With ωB97M-V//r2SCAN+rVV10, we obtain for the reaction Hf* + 4 F* + 2 Zn(C2H5)2(g) → Hf vacancy + HfF2(C2H5)2(g) + 2 ZnF(C2H5)(g) at a top Hf atom (originally bonded to 5 F and 1 O) on a-HfO2 surface, F surface density 6.7 nm⁻² (1.19 nm² supercell) (remark: r2SCAN+rVV10 missed its lab check on which materials etch; one patch of a glass that a learned potential made; the surface is metastable, as it has a lower form) a ΔE_rxn per atom removed (overall reaction) of 6.71 eV. Calculations on the reaction CH3CHO* + O* → CH3CO* + OH* on W(110) with harmonic transition-state theory on r2SCAN+rVV10//rev-vdW-DF2 (remark: the same calculation in rev-vdW-DF2 missed its lab check on barriers) yield a log10 of the forward rate constant in site⁻¹ s⁻¹ at 200 °C and unit coverages of -3.2, a log10 of the forward rate constant in site⁻¹ s⁻¹ at 300 °C and unit coverages of -0.3, a log10 of the forward rate constant in site⁻¹ s⁻¹ at 400 °C and unit coverages of 1.7 and a base-10 logarithm of the per-site reverse rate constant in s⁻¹ at 300 °C and unit coverages of 4.9. Calculations on C incorporated on the Si sublattice where Si-terminated CoSi2(111) meets Ru(0001) in a coincidence lattice (Γ = 1/0.86 atoms/nm², 7:13 interface supercell, twisted by 5.2°, Ru lattice strained 2% and 2%) with DFT-r2SCAN (remark: not checked against measurements; an idealized interface, with no sites tried inside the Ru; the conductor would break within itself first) yield a free-surface segregation energy from a substitutional site in bulk CoSi2 (negative if bound), solute on the CoSi2 fracture surface of -0.86 eV. Calculations on the reaction Si-O + H2 → Si-H + H-O of one molecule with one Si-O bond in amorphous silicon oxyfluoride (SiOF) whose F atomic fraction is 7% (represented by Si36F8O68) (for one 1.62 Å bond between the attacked Si (bound to 1 F, 3 O) and the leaving O (bound to 2 Si, bond angle 122°), selected for a low-energy transition state) with transition-state theory on r2SCAN+rVV10 (remark: not checked against measurements; the glass is a bond-switching model; no tunnelling or back reaction) yield a log10 of the pre-exponential factor in s⁻¹ at 900 °C, including the zero-point contribution of 10.0. Calculations on an In atom (bonded to 5 O at 2.04 to 2.35 Å) in amorphous In-Ga oxide (In:Ga = 3:1) (defect-free, quenched sample 3) with HSE06 on r2SCAN geometries (remark: such values missed their lab check, which had only other elements; a learned potential made the glass; the sign means little, as η is near 1) yield a ¹¹⁵In nuclear quadrupole coupling constant (C_Q) of -278 MHz. Calculations on an Al atom (bonded to 4 O at 1.80 to 2.14 Å and 1 C at 2.06 Å; 1.1 Å into the amorphous Al2O3 from the interface at the C face (000-1) of 4H-SiC) in a stack of heterostructure of Al2O3 on 4H-SiC with (0001) substrate orientation with HSE06 ΔSCF (remark: atoms' shifts narrowly missed their lab check; one small model of the interface; the frozen core made Al's shifts 12% off in test molecules) yield an Al 2p binding energy shift relative to the average inside the amorphous Al2O3 of -0.59 eV. With transition-state theory on optB88-vdW//r2SCAN+rVV10 (no better than guessing on published processes), we obtain for the initial uptake of HfCl4 after the inhibitor thiophene (100 Pa; a layer with a one-molecule gap in each cell wherever it stays) on bare Ru(0001) versus amorphous HfO2 with 6.7 OH per nm² (precursor at 10 Pa) (remark: r2SCAN+rVV10 missed its lab check on sticking probabilities; first steps on ideal surfaces, not a film's selectivity; one patch of a glass that a learned potential made; this approach missed its lab check on selectivity; uptake on HfO2 may be too high; uptake on Ru(0001) may be too high) a log10 of the ratio of the uptake rate on Ru(0001) to that on HfO2 at 150 °C of 0.0 and a log10 of the ratio of the uptake rate on Ru(0001) to that on HfO2 at 250 °C of 0.0. Calculations on an O atom (bonded to 3 In and 1 Zn; 3.90 Å from the defect) at interstitial H (charge -1; as H on metal; nearest metals In at 1.8 Å, In at 2.0 Å, In at 2.9 Å, In at 2.9 Å and In at 3.0 Å) in amorphous In-Zn-O with In:Zn = 1:1 with DFT-r2SCAN (remark: such values missed their lab check; a learned potential made the glass; usually not the lowest form at this charge) yield an oxygen-17 quadrupolar coupling C_Q of 2.79 MHz and a η (EFG) of 0.58. With PBE0-D3(BJ)/SMD//B3LYP-D4, we obtain for the aqueous cleavage of the Si-Si bond of Si(SiH3)2(OH)-SiH3 (a cluster model of silicon) by H2F3⁻ (3 further explicit waters, etchant at 1 mol/L, associative path) (remark: this method missed its lab check; in ωB97M-V/SMD it lies below a neighboring minimum, so is no barrier from that side) a ΔG‡(TS3) relative to separated reactants (Si–F formation + 5 H transfers, 25 °C) of 72.4 kJ/mol. With transition-state theory on r2SCAN+rVV10, we obtain for the reaction MeSO3H → O3SMe* + H* (by O-H scission, opening one of the surface's Si-O bonds; MeSO3H = methanesulfonic acid) on amorphous SiO2 with 4.1 OH per 100 Å² of surface (supercell area 1.45 nm², p_gas = 10 Pa) (remark: this method missed its lab check on sticking probabilities; a lower path may exist; one patch of a glass that a learned potential made; the slab has a lower form; with estimated vibrations) a log10 of the prefactor of the reaction from the adsorbed state in s⁻¹ at 250 °C of 11.0 and a log10 of the first-order rate constant for reaction of the adsorbed species, in s⁻¹, at 250 °C of -0.6. Calculations on a Mo atom (in C8H25MoN4; bonded to 4 N, and to Ru of the surface) of reacted Mo(NMe2)4 (turned into C8H25MoN4 (with H from the slab, on Ru)) on Ru(0001) with one fcc-bound H atom per top-layer Ru atom (coverage = 0.99/nm2) with PBEsol ΔSCF on r2SCAN+rVV10 geometries (remark: its lab check passed, but had no case like this; its calibration, in a metal, may not carry over; other products may be lower; less sure for a transition metal in a compound) yield a Mo 3d5/2 binding energy (referenced to the Fermi level, calibrated to one measured line) of 229.17 eV. With binary-encounter-Bethe (BEB) theory on Hartree-Fock orbitals with an ωB97M-V threshold, we obtain for gaseous Ru(NMe2)3 (name: tris(dimethylamido)ruthenium) (remark: not checked against measurements; its ionization threshold is unsure; Hartree-Fock's electronic state may differ from DFT's) a total ionization cross section at an incident electron energy of 50 eV of 26.7 Å², a total ionization cross section at an incident electron energy of 70 eV of 28.5 Å², a total ionization cross section at an incident electron energy of 100 eV of 28.0 Å², a total ionization cross section at an incident electron energy of 200 eV of 22.5 Å², a total ionization cross section at an incident electron energy of 500 eV of 13.4 Å² and a total ionization cross section at an incident electron energy of 1000 eV of 8.13 Å². Calculations on a single Cu adatom on Pd(110) with transition-state theory on RPBE with PBEsol's prefactor (remark: the same calculation in r2SCAN+rVV10 missed its lab check on barriers; the slab's magnetism may be an artefact; the prefactor is assumed, and may be tenfold off) yield a rate per path of the adatom exchange mechanism with a surface-layer atom at 25 °C of 31000 s⁻¹, a rate per path of the adatom exchange mechanism with a surface-layer atom at 100 °C of 1.2e+06 s⁻¹, a rate per path of the adatom exchange mechanism with a surface-layer atom at 250 °C of 7.9e+07 s⁻¹ and a rate per path of the adatom exchange mechanism with a surface-layer atom at 400 °C of 8.1e+08 s⁻¹. With transition-state theory on r2SCAN+rVV10, we obtain for the reaction N-H* + Ru(acac)3 → N-Ru(acac)2* + Hacac (Ru(acac)3 = tris(acetylacetonato)ruthenium) on non-crystalline Si3N4 with 4.3 surface NH2 and 4.3 surface NH per square nanometer (supercell area 2.33 nm², p_gas = 10 Pa) (remark: not checked against measurements; its edge-sharing tetrahedra may be unusually reactive; one patch of a glass that a learned potential made; the slab has a lower form) an Arrhenius activation energy of the gaseous product's desorption step, 250 °C of 0.79 eV, a log10 of the prefactor of desorption of the gaseous product in s⁻¹ at 250 °C of 19.2 and a log10 of the desorption rate constant of the gaseous product in s⁻¹ at 250 °C of 11.5. With r2SCAN+rVV10//rev-vdW-DF2, we obtain for decomposition of adsorbed SiF2N(CH3)2 to adsorbed N(CH3)2 and adsorbed SiF2 on Co/Si-terminated CoSi(100) (remark: the same calculation in rev-vdW-DF2 missed its lab check; the slab's lower magnetic state isn't used) an activation energy from the adsorbed reactant of 0.95 eV. Calculations on wurtzite Al0.75Sc0.25N with 8.33% Y on the cation sublattice (zero external stress, single Al32Sc12Y4N48 SQS cell, concerted ferroelectric switching via layered hexagonal geometry) with DFT (LDA) yield a c-axis spontaneous polarization, half the polarization change on switching of 107.7 μC cm⁻². Calculations on a calcium-for-gallium substitution (Ca_Ga) in α-gallium nitride (direction-averaged, defect charge -1, carrier-phonon scattering not included) with HSE06 (partly with r2SCAN force constants) + T-matrix and Boltzmann transport (remark: the same calculation in r2SCAN missed its lab check on dopants that give free carriers; the defect's scattering is probably a little low) yield a defect concentration giving Δκ_L/κ_L,0 = −10% at room temperature of 1.1e+19 cm^-3 and a defect concentration giving Δκ_L/κ_L,0 = −50% at room temperature of 1.4e+20 cm^-3. Calculations on the gas-phase reaction WO2(OH)2 → WO2(OH) + OH with r2SCAN-D4//PBE0-D3(BJ) (remark: not checked against measurements) yield a BDE at 298 K of 493.3 kJ/mol. With HSE06 (partly with r2SCAN force constants) + T-matrix and Boltzmann transport, we obtain for B on N's site in wurtzite AlN (P63mc) (charge +4, B relaxed off the site, like an interstitial beside a vacancy, no free-carrier scattering, 1e20 defects/cm³) (remark: the same calculation in r2SCAN missed its lab check on dopants that give free carriers; the defect's scattering is probably a little low) a mean defect-induced phonon scattering rate at 2 THz of 1.4 ns⁻¹, a mean defect-induced phonon scattering rate at 3 THz of 7.9 ns⁻¹, a mean defect-induced phonon scattering rate at 4 THz of 47 ns⁻¹, a mean defect-induced phonon scattering rate at 6 THz of 220 ns⁻¹, a mean defect-induced phonon scattering rate at 8 THz of 260 ns⁻¹ and a mean defect-induced phonon scattering rate at 12 THz of 270 ns⁻¹. Calculations on the decomposition of adsorbed HI to H and I adatoms on Si-terminated tetragonal-phase MoSi2(112) already carrying 14.5 O adatoms per square nanometer (supercell area of 1.24 nm²) with harmonic transition-state theory on optB88-vdW//rev-vdW-DF2 (remark: the same calculation in rev-vdW-DF2 missed its lab check on clean surfaces' barriers; the surface itself rearranges; the layer has a lower arrangement that the search missed; may include a further rebuilding of the surface; the products may have a lower form, or attract) yield a base-10 logarithm of the per-site reverse rate constant in s⁻¹ at 300 °C and unit coverages of -1.8. With DFT-r2SCAN, we obtain for fcc Ir(100) with 7.6 × 10¹⁴ N atoms/cm², randomly deposited and annealed (averaged over 2 configurations, surface cell area 118 Å²) a d_Ir-N (mean, added atom–substrate bonds) of 1.92 angstrom. With DFT-HSE06, we obtain for O vacancy with added F near the amorphous SiO2/amorphous InGaZnO4 interface (model 2) (0.4 Å from interface 1 on the amorphous SiO2 side) (remark: one site in one model) a net spin moment of the cell at charge 0 of 1 μB, a shortest bond distance from the F atom, to a neighbouring Si, charge state 0 of 1.64 angstrom, an IAO partial charge on F (charge state 0) of -0.49 e and a largest Hirshfeld-projected spin on any one atom, an In atom, charge state 0 of 0.52 μB. With LAK on r2SCAN geometries, we obtain for an O atom (bonded to 2 In and 1 Ga; 3.95 Å from the defect) at interstitial H (charge -1; as a hydroxyl; nearest metals Zn at 2.3 Å, In at 2.6 Å, Ga at 2.7 Å, In at 2.8 Å and Ga at 2.8 Å) in amorphous In-Ga-Zn oxide (In:Ga:Zn = 1:1:4) (remark: such values missed their lab check; a learned potential made the glass; it may ionize in a larger cell; metals trap two of the electrons, and in HSE06 such forms are almost never as stable as charge +1) an oxygen-17 quadrupolar coupling C_Q of 3.44 MHz. Calculations on O interstitial in amorphous Ga-Zn-O (Ga:Zn = 1:5) (where at net charge 0 the defect is a peroxide dumbbell, its two O ends bound to Zn at 1.93/2.08 Å and 1.94/1.98 Å respectively) with HISS (remark: a learned potential made the glass; not checked against measurements, and a related check on crystals missed; one site in one model; includes a lasting rearrangement of the glass) yield an E_CBM - E(0/2−) of 1.62 eV and an E(0/2−) - E_VBM of 1.77 eV.